With BLYP, we obtain for Y2In2Se (R-3m, no. 166) a density of states within about 0.2 eV of the Fermi level of 0.254 states/eV per atom.